DFT results

r2SCAN meta-GGA gives magnesium and germanium co-doped AlN, hexagonal BN-like polymorph with planarity enforced, 4.17% and 4.17% of cation sites respectively (fully relaxed, single Al₄₄Mg₂Ge₂N₄₈ SQS) (remark: not checked against measurements) a ΔE vs. wurtzite (B4) of 238.0 meV per formula unit.